Calculated properties

We ran HSE06 hybrid DFT on Al3AsP2 [Pmn21] (cell parameters taken from Ga3P2As) and found that its theoretical energy band gap is 1.94 eV. When Hf2SSe2Te [P3m1] is calculated with rVV10, the elastic tensor component C33 is 42.68 GPa, the elastic tensor component C44 is 10.57 GPa and the Poisson's ratio (Voigt–Reuss–Hill average) is 0.242. We ran DFT (PBEsol) on Sc3RuAl3Sn2 [P-62m] and found that its lowest zone-centre optic mode frequency (negative when imaginary) is 115.5 cm-1. When Nb2Pt [I4/mcm] is calculated with SevenNet-0 (machine-learned potential) (remark: without LO-TO splitting), the top zone-centre optical mode is 202 cm-1.